First-principles data

[RPBE//rev-vdW-DF2] Ti(N(CH3)2)3Cp adsorbed on Si/Ti-terminated C54-TiSi2(131) (axes a < b < c) (remark: the same calculation in rev-vdW-DF2 missed its lab check; some starts fell apart, so it may be short-lived): formation energy E_f with respect to Ti(N(CH3)2)3Cp(g) = 0.29 eV, formation energy relative to Ti(s), CH4(g), NH3(g) and H2(g) = 12.12 eV
[PBEsol on HSE06 geometries] wurtzite zinc monoxide, defect pair of a vacancy on the O sublattice and a vacancy on the Zn sublattice, charge +2, spin 1, about Cs symmetry: summed spin population Σρ(O) = 1.71 electrons, summed spin population Σρ(Zn) = 0.29 electrons
[HISS + one-dimensional multiphonon theory with HSE06 coupling] monoclinic hafnium(IV) oxide, defect pair of Al on the Hf site and an interstitial H atom, net spin 1 μB at charge -1 and 0 μB at charge -2, in a metastable form at charge -2 (remark: one charge is never the lowest (negative U); a lower electronic state was found; depends on the cell's size; such values missed their lab check badly, and real capture can be far faster): electron capture cross-section σn at 300 K via direct multiphonon emission, defect charge q = -1 before capture = 1.7e-19 cm²
[r²SCAN+rVV10] low-cristobalite SiO2(101) with 4.9 F per nm², reaction Si* + F* + H(Me2amd)(g) → Si(Me2amd)* + HF(g) (Me2amd = N,N'-dimethylacetamidinate) at a top Si atom (originally bonded to 3 O and 1 F), 1.63 nm² cell (remark: not checked against measurements): reaction energy of the ligand's uptake = 0.78 eV
[transition-state theory on HSE06-D3(BJ)//r²SCAN+rVV10] hydroxylated (-111) surface of monoclinic ZrO2, with 4.5 bridging OH groups per nm², acetylacetone (enol) adsorbed, 1.33 nm² cell (remark: not checked against measurements): Ea(molecular desorption, 250 °C) in the Arrhenius rate law = 1.15 eV, log10 k_des (k_des in s⁻¹) for desorption of the intact molecule at 150 °C = 4.8, log10 k_des (k_des in s⁻¹) for desorption of the intact molecule at 250 °C = 7.4, log10 k_des (k_des in s⁻¹) for desorption of the intact molecule at 350 °C = 9.2, log10 k_des (k_des in s⁻¹) for desorption of the intact molecule at 450 °C = 10.4
[CCSD(T)//ωB97X-D3(BJ)] dissociative electron capture by Rh(CO)(NO) in the gas phase giving Rh(CO) + NO⁻ (remark: not checked against measurements; some of this molecule's thresholds have a large triples correction): 0 K thermochemical threshold energy = 2.50 eV
[transition-state theory on r²SCAN+rVV10] pristine Ru(0001), reaction AlMe2(OiPr) → AlMe(OiPr)* + Me* (AlMe2(OiPr) = isopropoxodimethylaluminium) at a full inhibitor layer of bis(dimethylamino)dimethylsilane (bound by SiMe2(NMe2)2 → SiC6H17N2* + ½ H2; 1.9 per nm²), 1.57 nm² cell, gas at 10 Pa (remark: not checked against measurements; from a constrained structure, not a true saddle; the inhibitors move aside, over an unknown barrier; the product can fall back, so it assumes a further step that takes 1 s; the top may be a constrained point on the way into the layer; with estimated vibrations): log₁₀ of the net reaction rate per surface site (s⁻¹) at 150 °C, side reactions ignored = -0.8, log₁₀ of the net reaction rate per surface site (s⁻¹) at 250 °C, side reactions ignored = -3.5, log₁₀ of the net reaction rate per surface site (s⁻¹) at 350 °C, side reactions ignored = -5.4
[DD-RSH-CAM] ferroelectric lithium metatantalate [R3c], B on the O site: nearest-neighbour B–O distance, charge state +5 = 1.35 Å, off-center displacement of B (charge state +5) = 1.55 Å, nearest-neighbour B–O distance, charge state +3 = 1.35 Å, off-center displacement of B (charge state +3) = 1.67 Å, nearest-neighbour B–O distance, charge state -1 = 1.41 Å, off-center displacement of B (charge state -1) = 1.55 Å
[r2SCAN] indium gallium oxide (amorphous, 1 In per 1 Ga), Ga atom (bonded to 6 O; 3.22 Å from the defect) at an O vacancy (charge +2; the missing O was bonded to 1 In and 2 Ga; nearest metals Ga at 1.8 Å, In at 2.3 Å, Ga at 2.7 Å, Ga at 2.8 Å and In at 3.2 Å) (remark: such values missed their lab check; a learned potential made the glass; includes a lasting rearrangement of the glass): ⁷¹Ga NMR quadrupolar coupling parameter C_Q = -10.8 MHz, electric field gradient asymmetry parameter = 0.80
[RPBE ΔSCF on r²SCAN+rVV10 geometries] bare Mo(110) surface, O atom (in C5MoO5; bonded to C, and to Mo of the surface) of the adsorbed product of the step Mo(CO)6 → Mo(CO)5* + CO*, coverage 0.89 per nm² (remark: not checked against measurements; the product may have lower forms): O 1s XPS chemical shift (work function of the adsorbate-free surface added) from O bound to C in gas-phase molybdenum hexacarbonyl = -4.33 eV
[B2GP-PLYP-D3(BJ)//ωB97X-D3(BJ)] gas-phase electron-impact dissociative ionization e + SiCl2(CO) → SiCl(CO)⁺ + Cl + 2e (remark: not checked against measurements): 0 K thermochemical threshold energy = 11.22 eV
[RPBE on r²SCAN+rVV10 geometries] single Ca atom on free-standing ML 1H-MoS2 with an in-plane S divacancy, both vacancies in the top face at adjacent sites (remark: not checked against measurements): penetration barrier from above, relative to the landing site = 6.15 eV, crossing barrier from the lower face to the upper face, with the landed adatom as initial state = 5.35 eV